{"compound": "MgCuP", "space_group": "Pnma", "system": "+4.5% shear strain between [100] and [001]", "method": "LDA", "calculated band gap [eV]": 0.00}
{"compound": "beta-PtO2", "space_group": "Pnnm", "system": "+1.2% biaxial strain in the (001) plane", "method": "r2SCAN", "volume per atom [Å³ per atom]": 11.0}
{"compound": "trigonal cadmium germanium nitride (CdGeN2)", "space_group": "P3m1", "method": "LDA", "DOS(E_F) [states/eV per atom]": 0.125}
{"compound": "Hf2ZrS5Se", "system": "isolated sheet", "method": "HSE06", "calculated band gap [eV]": 1.79}
{"compound": "monoclinic ordered CdTe0.75S0.25", "space_group": "Cm", "method": "LDA", "formation energy per atom [eV per atom]": -0.41}
{"compound": "MgCdCu2O4", "space_group": "P4mm", "system": "at 5 GPa", "method": "r2SCAN+rVV10", "density of electronic states g(E) within roughly 0.2 eV on either side of the Fermi level [states/eV per atom]": 0.240}
{"compound": "rhombohedral Au4InBi", "space_group": "R3", "system": "+3% [0001] uniaxial strain", "method": "PBEsol", "cell parameter a [Å]": 5.490, "c-axis length [Å]": 13.97, "density [g/cc]": 15.19, "mean nearest-neighbour distance [Å]": 2.864, "distance from indium to the closest atom in its first coordination shell [Å]": 2.961, "strain averaged over the two transverse directions [%]": -1.221}
{"compound": "orthorhombic indium metal (In)", "space_group": "Cmme", "system": "under 1 GPa", "method": "MS2", "density of electronic states g(E) within roughly 0.4 eV on either side of the Fermi level [states/eV per atom]": 0.458}